Calculated properties

formula	space group	system	functional	remark	surface energy [J/m2]	measured
CHgOSn	R3m	(11-20) slab, t_film = 10.9 Å	PBE	-	0.93	-
InS3Sc	P63/mmc	(10-10) slab, t_film = 14.4 Å	LDA	doubtful: it includes the strain energy of another functional's geometry	0.63	-
CGeSi2	P3m1	(11-20) slab, t_film = 6.8 Å	PBEsol	-	0.46	-
IrRu2	C2/m	(001) slab, t_film = 12.5 Å	vdW-DF-cx	doubtful: it includes the strain energy of another functional's geometry	3.84	-
ordered Sr0.5Ca0.5Ni2As2	C2/m	(010) slab, t_film = 8.2 Å	MACE-MPA-0 (machine-learned potential)	-	0.82	-
PbS2Sn	Amm2	(010) slab, t_film = 6.1 Å	PET-OMAD-S (machine-learned potential)	-	0.56	-
wurtzite AlN	P63mc	(11-20) slab, t_film = 11.0 Å	PET-OMAD-S (machine-learned potential)	-	2.37	-
O2Zr	Pnma	(001) slab, t_film = 14.5 Å	rigid-ion Morse (force field)	-	0.93	O2Zr (monoclinic, P21/c): mean surface energy 2.9 J/m² (surface enthalpy, hydrated surface, averaged over facets, calorimetry on nanoparticles)
face-centered cubic Rh	-	(111) slab, t_film = 6.6 Å	PBE	-	2.01	-
IrCoSi2	P21	(001) surface, 9.3 Å film	MACE-MPA-0 (machine-learned potential)	-	1.71	-
delafossite CoO2Pd	-	(10-10) slab, t_film = 5.0 Å	PBE	-	1.43	-
HfPtSi	F-43m	(110) slab, t_film = 6.5 Å	PET-OMAD-S (machine-learned potential)	-	2.14	-
MoSi6W2	Fmmm	(001) slab, t_film = 13.6 Å	rev-vdW-DF2	doubtful: it includes the strain energy of another functional's geometry	2.61	-
zinc-blende AlAs	-	(110) slab, t_film = 4.1 Å	PET-OMAD-S (machine-learned potential)	-	0.68	-
PtNiGeSi	P21/m	(010) surface, 5.4 Å film	r2SCAN	doubtful: it includes the strain energy of another functional's geometry	1.51	-
Al3As2Sb	P3m1	(11-20) slab, t_film = 4.1 Å	vdW-DF2	doubtful: it includes the strain energy of another functional's geometry	0.50	-
PtPdZn2	Cmcm	(110) surface, 10.4 Å film	PET-OMAD-S (machine-learned potential)	-	1.71	-
WC-type MoN	-	(11-20) slab, t_film = 4.3 Å	PET-OMat-S (machine-learned potential)	-	1.85	-
CoPt	R-3m	(11-20) slab, t_film = 9.3 Å	LDA	-	2.58	-
Pb5S3Se2	R-3m	(11-20) surface, 4.2 Å film	PET-OMAD-S (machine-learned potential)	-	0.26	-
β-P4Ru	-	(001) slab, t_film = 18.5 Å	PET-OMAD-S (machine-learned potential)	-	1.60	-
NiAs-type CrTe	-	(11-20) slab, t_film = 8.1 Å	LDA	doubtful: it includes the strain energy of another functional's geometry	0.82	-
Ni3Pd2PtSi3	Amm2	(010) slab, t_film = 10.6 Å	r2SCAN	doubtful: it includes the strain energy of another functional's geometry	1.83	-
GaIn2N6Sc3	C2/m	(010) slab, t_film = 14.4 Å	PBEsol	-	2.07	-